{"compound": "Rb2HgC4N4", "space_group": "I41/amd", "system": "neutral C-on-N antisite, 44-atom cell, from the pure elements", "method": "r2SCAN", "formation energy [eV]": 4.94}
{"compound": "L12 TiAl3", "space_group": "Pm-3m", "system": "(111) surface, 11.4 Å film", "method": "r2SCAN", "mean nearest-neighbour (NN) spacing [angstrom]": 2.731, "film thickness measured between the outermost atomic centers [angstrom]": 9.495, "shortest interatomic distance [angstrom]": 2.670}
{"compound": "Hg2K2AsSb", "space_group": "P3m1", "system": "(11-20) slab, 4.7 Å thick film", "method": "r2SCAN", "mean nearest-neighbour (NN) spacing [angstrom]": 2.825, "film thickness measured between the outermost atomic centers [angstrom]": 5.497, "shortest interatomic distance [angstrom]": 2.524}
{"compound": "Zr3O", "system": "film with its surfaces parallel to the (11-20) planes, around 11 angstroms thick, outermost zirconium swapped out for titanium", "method": "HSE06", "magnetization M [μ_B/atom]": 0.36}